Calculations on Ba2InSbTe5 [Cmc21] with DFT-PBEsol yield a hole eff. mass (directional harmonic avg.) of 0.383 m_e.

With DFT-PBE, we obtain for TiSiC2 [Cm] (-1.2% biaxial strain in the (001) plane) a hole eff. mass (directional harmonic avg.) of 0.883 m_e, an E_strained − E_unstrained of 3.598 meV per atom and an avg. in-plane stress (+ = tension) of -4.101 GPa.